Computed values

Task: estimate the r2SCAN+rVV10 result for HfCl4 adsorbed on a full inhibitor layer of CF3COOH (bound by CF3COOH + OH* → C2O2F3* + H2O; 3.4 per nm²) on amorphous SiO₂ with 4.1 OH/nm² (lateral cell area: 1.45 nm²) (remark: not checked against measurements; one patch of a glass that a learned potential made; the slab has a lower form).
Answer: molecular adsorption energy (negative if bound) -0.77 eV

Task: estimate the rev-vdW-DF2//r2SCAN+rVV10 result for bis(cyclopentadienyl)ruthenium adsorbed on a full inhibitor layer of acetic acid (bound by AcOH → C2H3O2* + ½ H2; 7.6 per nm²) on Ru (0001), bare (lateral cell area: 1.57 nm²) (remark: not checked against measurements).
Answer: molecular adsorption energy (negative if bound) -0.32 eV